We ran PET-OMat-S (machine-learned potential) on Y4PdAu2Zn (R-3m) (+2% uniaxial strain along [11-20]) and found that its energy relative to the unstrained cell is 2.104 meV/atom and its uniaxial stress, positive in tension is 1.487 GPa.
We ran GGA-PBEsol on SnGe₃S₂TeSe (No. 8) (under 1 GPa) and found that its lattice constant a is 26.56 Å, its lattice constant b is 3.951 Å, its lattice constant c is 6.810 Å, its density is 5.668 g/cm³, its mean distance to the nearest neighbour is 2.669 Å and its shortest distance from Se to its first shell of neighbours is 2.626 Å.
When Ni2GeS4 (Fd-3m) (+1.5% biaxial strain in the (001) plane) is calculated with PET-OMat-S (machine-learned potential), the energy relative to the unstrained cell is 0.888 meV/atom and the mean in-plane stress, positive in tension is 0.617 GPa.
We ran SCAN+rVV10 on Sn₃Si₄C₃ (No. 160) (remark: doubtful: it includes the strain energy of another functional's geometry) and found that its energy of formation is 0.63 eV/atom.
We ran GGA-PBEsol on Ti₃Fe₄Ga (No. 123) ((001) biaxial strain, ε = +4.5%) and found that its volume is 12.9 Å³/atom.
When LiYbCd (P-6m2) is calculated with rMS-RPBEl, the density of states within about 0.2 eV of the Fermi level is 0.677 states/eV per atom.
We ran GGA-PBEsol on Ca6MoWO12 (R-3) (+2% uniaxial strain along [11-20]) (remark: doubtful) and found that its mean electron mass is 4.72 m_e.
When FrK₂AgAu₂Sb₂ (No. 12) is calculated with r²SCAN, the density is 6.591 g/cm³, the mean distance to the nearest neighbour is 3.077 Å, the lattice constant a is 10.85 Å, the lattice constant b is 6.510 Å, the lattice constant c is 8.227 Å and the β of the conventional cell is 114.9 °.